Within r2SCAN, Ca4Mg3In (Im-3m) is found to have a formation energy per atom of -0.22 eV/atom.
Within r2SCAN, InIr$_2$Ti$_2$ (P4/mbm) is found to have a formation energy per atom of -0.75 eV/atom.
Within r²SCAN+rVV10, SnCdCu$_2$Te$_4$ (Pmn2$_1$) is found to have a formation energy per atom of -0.24 eV/atom.
Within HSE06, LaAlH6 (R-3m) is found to have a formation energy per atom of -0.40 eV/atom.
P3BrCl14 (I4/m) was studied in r²SCAN+D4, where its formation energy per atom equals -0.78 eV/atom.
Within r²SCAN+U, double perovskite UNiSr$_2$O$_6$ is found to have a formation energy per atom of -3.02 eV/atom.
Within r2SCAN, double perovskite TaScSr$_2$O$_6$ (P2$_1$/c) is found to have a formation energy per atom of -3.50 eV/atom.
Within r2SCAN, NiCoMn$_2$ (Imm2) is found to have a formation energy per atom of -0.14 eV/atom.
CdTl$_2$Se$_2$ (Ibam) was studied in r²SCAN+rVV10, where its formation energy per atom equals -0.49 eV/atom.
Within r2SCAN, CaV2O4 (P21/m) is found to have a formation energy per atom of -2.86 eV/atom.
MgLi$_2$S$_2$ (P$\bar{4}$m2) was studied in r²SCANh, where its formation energy per atom equals -1.53 eV/atom.
ThRh6SbAs3 (P-6m2) was studied in r2SCAN, where its formation energy per atom equals -0.72 eV/atom.
TlI$_7$ (Pba2) was studied in r²SCAN+rVV10, where its formation energy per atom equals -0.17 eV/atom.
Within r2SCAN, LiMn2BO4 (Pc) is found to have a formation energy per atom of -2.20 eV/atom.
Measurements on Ca5I2O12 (phase not stated) find a formation enthalpy of -915 kcal/mol, or -2.09 eV/atom. Ca5I2O12 (P1) was studied in PBE, where its formation energy per atom equals -1.86 eV/atom.
Within r²SCAN+rVV10, TlCdAs (P4/nmm) is found to have a formation energy per atom of -0.10 eV/atom.